{"formula": "C3H9Br2IO", "sg": "C2/c", "xc": "MACE-MPA-0 (machine-learned potential)", "remark": "without LO-TO splitting", "highest-frequency Γ mode without LO–TO splitting [cm⁻¹]": 3122}
{"formula": "zincblende CoN", "case": "-1% biaxial strain parallel to (110)", "xc": "GGA-PBEsol", "V/N [A^3/atom]": 9}